r2SCAN run on Mo (space group Im-3m), under a constant hydrostatic tension of 2 GPa, in tension along [111], other stresses relaxed, stress and strain counted from the hydrostatic state (remark: past the first instability in r2SCAN) finished: interatomic distance for the most elongated Mo–Mo neighbor pair under 22.5% tensile strain = 3.352 angstrom, interatomic distance for the most elongated Mo–Mo neighbor pair under 25% tensile strain = 3.420 angstrom, interatomic distance for the most elongated Mo–Mo neighbor pair under 27.5% tensile strain = 3.488 angstrom